Q: What does PET-OMat-S (machine-learned potential) give for TaTi2C2 (space group P63/mmc)?
A: The formation energy is -0.69 eV per atom.

Task: estimate the HSE06 result for monoclinic Mg6O5Se (space group C2/m).
Answer: formation energy -2.36 eV per atom

Q: What does MACE-MPA-0 (machine-learned potential) give for tetragonal MgZrPd2 (space group I-4m2)?
A: The formation energy is -0.66 eV per atom.

Task: estimate the LDA result for orthorhombic Tl3AgH4 (space group Imm2) (remark: doubtful: it includes the strain energy of another functional's geometry).
Answer: formation energy 0.24 eV per atom

Task: estimate the r2SCAN result for TaNb5N6 (space group Amm2).
Answer: formation energy -1.38 eV per atom

Q: What does vdW-DF-C09 give for Ta5Mn3 (space group P4/mmm) (remark: doubtful: it includes the strain energy of another functional's geometry)?
A: The formation energy is -0.20 eV per atom.

Q: What does BEEF-vdW give for rhombohedral Pb2Hg2SeTe3 (space group R-3m) (remark: doubtful: it includes the strain energy of another functional's geometry)?
A: The formation energy is -0.13 eV per atom.

Task: estimate the r2SCAN+rVV10 result for trigonal TiPt2Se3Te3 (space group P3m1).
Answer: formation energy -0.56 eV per atom

Q: What does SevenNet-l3i5 (machine-learned potential) give for monoclinic CaPbCu4O6 (space group P2_1/m)?
A: The formation energy is -1.02 eV per atom.

Q: What does WC give for triclinic Cd2Hg4Se3S3 (space group P1) (remark: doubtful: it includes the strain energy of another functional's geometry)?
A: The formation energy is -0.38 eV per atom.

Q: What does PBEsol+D3(BJ) give for Mg2AgO6Cl (space group R3) (remark: doubtful: it includes the strain energy of another functional's geometry)?
A: The formation energy is -0.81 eV per atom.

Task: estimate the r2SCAN result for monoclinic MgSiAsP (space group C2) (C2 order).
Answer: formation energy -0.47 eV per atom

Q: What does PBEsol give for orthorhombic NiAuIn (space group Imma)?
A: The formation energy is -0.13 eV per atom.

Q: What does vdW-DF-cx give for tetragonal La2NiAl4Ge2 (space group I4/mmm) (remark: doubtful: it includes the strain energy of another functional's geometry)?
A: The formation energy is -0.64 eV per atom.

Task: estimate the PBEsol result for orthorhombic Ru2Ni3Ag3 (space group Pmm2).
Answer: formation energy 0.50 eV per atom

Task: estimate the BEEF-vdW result for tetragonal BaCuZnGe2 (space group I-4m2).
Answer: formation energy -0.36 eV per atom

Q: What does LDA give for rhombohedral HfZr7C4O (space group R3m)?
A: The formation energy is -1.16 eV per atom.

Task: estimate the PET-OMat-S (machine-learned potential) result for orthorhombic TiIr2B4 (space group Immm).
Answer: formation energy -0.47 eV per atom

Task: estimate the LAK result for Ag3NbS3Se (space group R3m) (remark: doubtful: it includes the strain energy of another functional's geometry).
Answer: formation energy -0.62 eV per atom

Q: What does r2SCAN-L give for orthorhombic Ba5P4 (space group Cmce) (remark: doubtful: it includes the strain energy of another functional's geometry)?
A: The formation energy is -1.22 eV per atom.

Task: estimate the PET-MAD-S 1.6 (machine-learned potential) result for cubic PbNbS3 (space group Pm-3m).
Answer: formation energy -0.75 eV per atom

Task: estimate the LAK result for tetragonal Ir2CoAl3 (space group P4/mmm) (remark: doubtful: it includes the strain energy of another functional's geometry).
Answer: formation energy -0.89 eV per atom

Task: estimate the r2SCAN result for orthorhombic Rb4AuH3 (space group Fmmm) (remark: doubtful: it includes the strain energy of another functional's geometry).
Answer: formation energy -0.22 eV per atom

Q: What does LDA give for hexagonal Hf6HgBi2 (space group P-62m) (remark: doubtful: it includes the strain energy of another functional's geometry)?
A: The formation energy is -0.14 eV per atom.

Task: estimate the MACE-MPA-0 (machine-learned potential) result for tetragonal V7InN2 (space group P4/mmm).
Answer: formation energy -0.53 eV per atom

Task: estimate the N12 result for Y2RuCo3 (space group R-3m).
Answer: formation energy -0.22 eV per atom

Q: What does r2SCAN+D3(BJ) give for TeS2 (space group P-3m1)?
A: The formation energy is 0.02 eV per atom.

Task: estimate the LDA result for rhombohedral Cd2Hg5S4Se3 (space group R3m) (remark: doubtful: it includes the strain energy of another functional's geometry).
Answer: formation energy -0.37 eV per atom

Task: estimate the rMS-RPBEl result for rhombohedral ZnPbO3 (space group R32).
Answer: formation energy -0.82 eV per atom

Task: estimate the MACE-MPA-0 (machine-learned potential) result for TiTe (space group P-6m2).
Answer: formation energy -0.60 eV per atom

Q: What does rev-vdW-DF2 give for trigonal Hf4S5Te3 (space group P3m1)?
A: The formation energy is -1.36 eV per atom.

Q: What does PBEsol give for hexagonal TaW2 (space group P6_3/mmc)?
A: The formation energy is 0.10 eV per atom.